{"formula": "amorphous In2O3", "case": "In atom (bonded to 5 O and 1 H; to 6 O without the defect; 2.31 Å from the defect) at an O vacancy holding one H (charge +1; as H on metal; the missing O was bonded to 3 In; nearest metals In at 2.2 Å, In at 2.2 Å, In at 2.3 Å, In at 3.8 Å and In at 3.8 Å)", "xc": "HSE06 on r2SCAN geometries", "remark": "such values missed their lab check, which had only other elements; a learned potential made the glass", "quadrupole coupling constant C_Q of ¹¹⁵In [MHz]": 307}
{"formula": "amorphous indium gallium zinc oxide with an atomic ratio of In:Ga:Zn = 5:1:6", "case": "O atom (bonded to 3 In and 1 Ga; 3.31 Å from the defect) at an O vacancy (charge 0; the missing O was bonded to 2 In and 2 Zn; nearest metals In at 1.6 Å, Zn at 1.8 Å, Zn at 2.1 Å, In at 2.3 Å and Ga at 3.7 Å)", "xc": "HSE06 on r2SCAN geometries", "remark": "such values missed their lab check; a learned potential made the glass", "NQCC C_Q for ¹⁷O [MHz]": 2.39}
{"formula": "hydroxyl-covered monoclinic HfO2(-111) with OH densities of 2.3 nm⁻² (terminal) and 2.3 nm⁻² (bridging)", "case": "Mo atom (in F4HMoO; bonded to 4 F and O, and to 2 O of the surface) of the adsorbed product of the step O-MoF5* + H2O → O-MoF4(OH)* + HF (earlier: MoF6 binds at O-H and loses F as HF), coverage 0.76 per nm²", "xc": "HSE06 ΔSCF on r2SCAN+rVV10 geometries", "remark": "its lab check passed, but had no case like this; its calibration, in a metal, may not carry over; the product may have lower forms; less sure, as electrons probably drifted into a level that the hole pulls down; functionals disagree widely; less sure for a transition metal in a compound", "EB(Mo 3d5/2) (adsorbate-free surface E_vac = 0, calibrated to one experimental line) [eV]": 240.32}
{"formula": "H-covered Si(001)-2×1, with one Ge atom just under the site", "case": "reaction PH3(g) + H* → PH2* + H2(g) (exchange with a surface group; the two bonds swap partners) at a surface Si atom, 2.36 nm² cell", "xc": "HSE06-D3(BJ)//r2SCAN+rVV10", "remark": "not checked against measurements", "E_ads of the unreacted molecule (negative = bound) [eV]": -0.31, "energy of the separated products relative to the separated reactants [eV]": -0.35, "reaction energy excluding product desorption (separated reactants to adsorbed products) [eV]": -0.41, "desorption energy of the gaseous product [eV]": 0.06}
{"formula": "bare Mo(110) substrate", "case": "ordered monolayer of the phosphonic acid C10H6F17O3P (R-PO(OH)2 → RPO3* + H2, R = 1H,1H,2H,2H-perfluorodecyl), 2.38 molecules per nm², 1 per cell", "xc": "rev-vdW-DF2", "remark": "this kind of calculation missed its lab check", "d_SAM (top uncoated-surface atom to top adsorbate atom, excl. H) [angstrom]": 12.0}
{"formula": "H ingress at the Si-terminated (110) face of Mo3Si", "case": "1.5 H atoms/nm², from its most stable site on the surface to that up to 2.15 Å deep", "xc": "rev-vdW-DF2", "remark": "not checked against measurements", "zero-point-exclusive overall barrier height [eV]": 0.91, "shift in activation energy due to zero-point vibrations [eV]": 0.03, "frequency factor at 300 °C [s⁻¹]": 6e+12}
{"formula": "sinoite (Si2N2O)", "case": "oxygen divacancy (V_{O}–V_{O}), charge -1, spin 1/2, about Cs symmetry, nucleus: Si with 1 O at 1.64 Å and 3 N at 1.72 to 1.74 Å, 3.07 Å from the atom with the most spin, mean of 2 alike", "xc": "r2SCAN on HSE06 geometries", "Voronoi spin population of the atom [electrons]": 0.002}
{"formula": "rutile TiO2", "case": "sodium substituting for titanium", "xc": "DD-RSH-CAM", "nearest-neighbour Na–O distance, charge state +1 [angstrom]": 2.10, "Δr(Na) from the lattice site, q = +1 [angstrom]": 0.12, "nearest-neighbour Na–O distance, charge state -3 [angstrom]": 2.16, "Δr(Na) from the lattice site, q = -3 [angstrom]": 0.01}
{"formula": "Si-O bond-breaking step in the wet etch of Si(OH)3-OSn(OH)3 (cluster model of Sn silicate) by aqueous F⁻", "case": "3 further explicit waters, etchant at 1 mol/L, associative path", "xc": "LC-ωPBE-D3(BJ)/SMD//B3LYP-D4", "remark": "this method missed its lab check; includes the metal's uptake of water; the metal may hold too few waters; forms with a further bridge, which can be much lower, were left out", "ΔG of the product complex vs. separated reactants (25 °C) [kJ/mol]": -30.1}
{"formula": "slab model of the orthorhombic Pca21 Hf0.5Zr0.5O2 (001) surface (free-standing, 6 cation layers)", "case": "polar axis c, Hf and Zr in alternate planes, with 1 × (F⁻ added on the positive face and H⁺ added on the negative face) per 26 Å² cell", "xc": "one-shot HSE06 on r2SCAN+rVV10 orbitals and geometries", "remark": "not checked against measurements", "surface energy σ (mean of both faces, relative to the crystal and free HF at 0 K) [J/m2]": 1.12, "energy with respect to the bulk monoclinic (P21/c) phase and isolated HF at 0 K [meV per cation]": 374.6, "E(parent bulk) − E(monoclinic P21/c bulk) [meV per cation]": 66.7}
{"formula": "ZnO (P63mc) with In on 2.78% of the Zn sites (1.2×10²¹ cm⁻³)", "case": "periodic array of neutral dopants, at the undoped r2SCAN lattice, no spin-orbit coupling", "xc": "DFT (r2SCAN)", "remark": "the same calculation in HSE06 missed its lab check", "c-axis optical effective mass of the undoped host at the same electron density in the rigid-band approximation [m0]": 0.457, "Drude effective mass transverse to the c axis of the dopant-free host with the same number of electrons in rigid bands [m0]": 0.477}
{"formula": "amorphous SiO2 film surface with an areal OH density of 4.1/nm²", "case": "reaction O-H* + Ta(NMe2)5 → O-Ta(NMe2)4* + HNMe2 (Ta(NMe2)5 = pentakis(dimethylamido)tantalum), 1.45 nm² cell", "xc": "r2SCAN+rVV10", "remark": "not checked against measurements; one patch of a glass that a learned potential made; the slab has a lower form", "reaction energy with the products still adsorbed, referenced to the separated reactants [eV]": -1.94, "reaction energy between isolated reactants and isolated products [eV]": -1.57, "desorption energy of the gaseous by-product [eV]": 0.37}
{"formula": "the reaction CHCHCHCHCH* → CHCHCHCHC* + H* on Ru(0001)", "xc": "r2SCAN+rVV10//rev-vdW-DF2", "remark": "the same calculation in rev-vdW-DF2 missed its lab check", "activation energy from the adsorbed reactant [eV]": 0.14}
{"formula": "Ge_Sc defect 0.2 Å beneath the Al/Sc-terminated (111) surface of Al3Sc", "xc": "BEEF-vdW on rescaled rev-vdW-DF2 geometries", "remark": "the same calculation in rev-vdW-DF2 missed its lab check on pure metals", "substitutional formation energy E_form (Ge supplied by solid germanium, Sc removed to solid scandium) [eV]": 1.96, "energy of the impurity at this site relative to the same kind of site 4.9 Å deep (negative means more stable here) [eV]": -1.06}
{"formula": "β-phase Ga2O3 (C2/m) at a doping level of 1.6×10²¹ cm⁻³ (In substituting for 4.17% of the Ga atoms)", "case": "periodic array of neutral dopants, site beside 6 O, at the undoped r2SCAN lattice, site symmetry m, no spin-orbit coupling", "xc": "TASK on r2SCAN geometries", "remark": "not checked against measurements", "ΔEV on doping (host-core aligned) [eV]": -0.015, "Bloch spectral weight of the VB edge [%]": 97, "In character of the VBM [%]": 0.5, "ΔE_CBM (doped minus undoped, host cores aligned) [eV]": 0.011, "retained spectral weight at the conduction band minimum (CBM) [%]": 99, "fraction of the conduction band edge state on indium [%]": 2.9}
{"formula": "gaseous Cu(NHMe)⁻", "case": "doublet, anion of: (methylamido)copper", "xc": "ωB97X-D3(BJ)", "zero-point energy [eV]": 1.404, "lowest harmonic wavenumber ν̃_min [1/cm]": 135, "ω_max (harmonic) [1/cm]": 3509}
{"formula": "Ga in place of one Si atom in the top plane of the Si-terminated MnP-type RhSi(011) surface", "case": "axes b < a < c", "xc": "BEEF-vdW on rescaled rev-vdW-DF2 geometries", "remark": "the same calculation in rev-vdW-DF2 missed its lab check on pure metals", "ΔE for host + GaH3(g) → host with Ga in place of one Si + 3/2 H2(g) + Si(s) [eV]": -1.30, "energy of the impurity at this site relative to the same kind of site 4.2 Å deep (negative means more stable here) [eV]": -0.63}
{"formula": "amorphous indium gallium zinc oxide with an atomic ratio of In:Ga:Zn = 1:3:6", "case": "Ga atom (bonded to 4 O; 3.18 Å from the defect) at interstitial H (charge -1; as a hydroxyl; nearest metals Zn at 2.5 Å, Zn at 2.5 Å, Zn at 2.6 Å, Zn at 2.8 Å and Zn at 3.0 Å)", "xc": "LAK on r2SCAN geometries", "remark": "such values missed their lab check; a learned potential made the glass; it may ionize in a larger cell; metals trap two of the electrons, and in HSE06 such forms are almost never as stable as charge +1", "C_Q (e²qQ/h) of ⁷¹Ga [MHz]": 12.6}
{"formula": "amorphous InGaZnO4 of low density (5.24 g/cm³)", "case": "O atom (bonded to 2 In and 2 Zn; 3.93 Å from the defect) at an O vacancy holding one H (charge +1; as H on metal; the missing O was bonded to 1 In, 2 Ga and 1 Zn; nearest metals Ga at 2.0 Å, Ga at 2.0 Å, Zn at 2.1 Å, In at 2.4 Å and Zn at 3.7 Å)", "xc": "HSE06 on r2SCAN geometries", "remark": "such values missed their lab check; a learned potential made the glass; the structure isn't a minimum in HSE06", "NQCC C_Q for ¹⁷O [MHz]": 2.49}
{"formula": "the aqueous reaction Si(OH)(NH2)(SiH3)2 + H2O → Si(OH)2(NH2)(SiH3) + SiH4", "case": "undissociated molecules at 1 mol/L in pure water, no explicit solvent", "xc": "DLPNO-CCSD(T)/CBS//B3LYP-D4 plus ωB97M-V/SMD solvation", "remark": "checked against only a few measurements", "ΔG of reaction (25 °C) [kJ/mol]": -115.7}
{"formula": "clean Si(100)-p(2×2) with buckled dimers", "case": "C atom (bonded to H and 2 C; one of 4 alike) of intact adsorbed MgCp2, coverage 0.85 per nm²", "xc": "HSE06 ΔSCF on r2SCAN+rVV10 geometries", "remark": "not checked against measurements; partly dissociated, with a bond stretched by over 18%; less sure, as electrons probably drifted into a level that the hole pulls down", "carbon 1s core-electron binding energy shift (ΔCEBE) relative to the C site bonded to H, 2 C and Mg in a free magnesocene molecule [eV]": -0.56}
{"formula": "amorphous indium gallium zinc oxide with an atomic ratio of In:Ga:Zn = 1:1:2", "case": "Zn atom (bonded to 4 O; 3.71 Å from the defect) at interstitial H (charge +1; as a hydroxyl; nearest metals Zn at 2.4 Å, Zn at 2.6 Å, Zn at 2.9 Å, In at 2.9 Å and In at 3.4 Å)", "xc": "DFT (r2SCAN)", "remark": "not checked against measurements; a learned potential made the glass; without the cell's charged background, about 0.2 eV higher per unit of positive charge; with the core hole its sign may differ", "initial-state Zn 1s binding energy relative to the average for zinc in the defect-free film [eV]": 0.35, "defect-induced initial-state shift in the Zn 1s binding energy of the same atom [eV]": 0.01}
{"formula": "B1-phase Al0.67Sc0.33N with Ga occupying 33.3% of cation sites", "case": "stress-free, one quasi-random Sc16Al16Ga16N48 cell", "xc": "DFT-PBEsol", "remark": "the same calculation in r2SCAN+rVV10 missed its lab check", "energy relative to the wurtzite phase [meV per formula unit]": 187.9}
{"formula": "Al(CH3)2ClI + TiI3 → Ti(CH3)I3 + Al(CH3)ClI reaction with all species adsorbed on Al-terminated Al3Ti(110)", "xc": "harmonic transition-state theory on RPBE//rev-vdW-DF2", "remark": "only an estimate, as no saddle converged", "lg(kf/s⁻¹) at 200 °C, site-normalised, unit coverages": -0.9, "lg(kf/s⁻¹) at 300 °C, site-normalised, unit coverages": 1.2, "lg(kf/s⁻¹) at 400 °C, site-normalised, unit coverages": 2.7, "300 °C reverse rate constant per site at unit coverages, log10(k/s⁻¹)": 1.9}
{"formula": "gas-phase dissociative electron attachment e⁻ + SiMe(OEt)3 → SiMe(OEt)2 + OEt⁻", "xc": "B2GP-PLYP-D3(BJ)//ωB97X-D3(BJ)", "remark": "not checked against measurements", "Eth (thermochemical, 0 K) [eV]": 3.61}
{"formula": "adsorbed SiH3F on silicon-terminated MoSi2(10-11) (hexagonal polymorph)", "xc": "rev-vdW-DF2", "ΔZPE of adsorption [eV]": 0.02, "net charge of the adsorbed species by Bader analysis [e]": -0.03, "ΔWF on adsorption, 1.07 nm² per adsorbate [eV]": 0.34, "highest harmonic vibrational frequency of the adsorbate [1/cm]": 2187}
{"formula": "non-crystalline Ga-Zn oxide of metal composition Ga:Zn = 5:1", "case": "Ga atom (bonded to 4 O and 1 H; to 4 O without the defect; 1.98 Å from the defect) at an O vacancy holding one H (charge +1; as H on metal; the missing O was bonded to 3 Ga; nearest metals Ga at 1.8 Å, Ga at 2.2 Å, Ga at 2.4 Å, Ga at 3.3 Å and Ga at 3.5 Å)", "xc": "LAK on r2SCAN geometries", "remark": "such values missed their lab check; a learned potential made the glass", "C_Q (e²qQ/h) of ⁷¹Ga [MHz]": -25.5}
{"formula": "Pt7Cu", "sg": "Fm-3m", "xc": "hybrid DFT (HSE06)", "remark": "not checked against measurements; this method has a lower state, which isn't used", "ballistic-limit conductance per cross-sectional area, current crossing the (001) plane [×10¹⁵ S/m²]": 1.34, "ballistic-limit conductance per cross-sectional area, current crossing the (110) plane [×10¹⁵ S/m²]": 1.34, "ballistic-limit conductance per cross-sectional area, current crossing the (111) plane [×10¹⁵ S/m²]": 1.27, "orientation-averaged ballistic conductance per unit area [×10¹⁵ S/m²]": 1.34}
{"formula": "amorphous In-Ga-Zn oxide (In:Ga:Zn = 1:1:4)", "case": "O atom (bonded to 1 Ga and 3 Zn; 3.63 Å from the defect) at interstitial H (charge +1; as a hydroxyl; nearest metals Zn at 2.5 Å, Zn at 2.5 Å, Zn at 2.6 Å, Zn at 2.7 Å and Ga at 3.2 Å)", "xc": "DFT (r2SCAN)", "remark": "such values missed their lab check; a learned potential made the glass", "NQCC C_Q for ¹⁷O [MHz]": 1.96, "quadrupolar asymmetry parameter ηQ": 0.55}
{"formula": "polar orthorhombic Hf0.5Zr0.5O2 (space group 29) with a cation-site Ti fraction of 25%", "case": "stress-free, one quasi-random Hf12Zr12Ti8O64 cell, lowest unconstrained path found for polarization reversal in 32 formula units", "xc": "DFT-PBEsol", "remark": "not checked against measurements; the saddle is unconfirmed", "energy barrier to polarisation reversal, ΔEb [meV per formula unit]": 15.3}
{"formula": "gaseous [SnMe2]2", "xc": "PBE0-D3(BJ)", "shortest Sn-C distance, centre to ligand [angstrom]": 2.160, "max. Sn-C bond length (central atom to ligand) [angstrom]": 2.198, "IAO charge on the central Sn [e]": 0.82, "QTAIM charge on the central Sn [e]": 1.07, "intramolecular distance between the two central atoms [angstrom]": 2.877}
{"formula": "an adlayer of atomic H on Al/Rh-terminated RhAl(110)", "case": "1.01 nm² cell", "xc": "optB88-vdW//rev-vdW-DF2", "remark": "not checked against measurements", "mean reaction energy per adsorbate for forming the adlayer from H2(g), at 1.0 nm⁻² [eV]": -0.43, "mean reaction energy per adsorbate for forming the adlayer from H2(g), at 4.0 nm⁻² [eV]": -0.39, "mean reaction energy per adsorbate for forming the adlayer from H2(g), at 5.9 nm⁻² [eV]": -0.38, "mean reaction energy per adsorbate for forming the adlayer from H2(g), at 7.9 nm⁻² [eV]": -0.36, "mean reaction energy per adsorbate for forming the adlayer from H2(g), at 11.9 nm⁻² [eV]": -0.26, "mean reaction energy per adsorbate for forming the adlayer from H2(g), at 13.8 nm⁻² [eV]": -0.24}